First-principles data

Crystal & Space group & Method & Volume [A^3/atom] \\
\hline
Ba2Zn4Ga3Sn & P-4m2 & DFT (r2SCAN) & 22.8 \\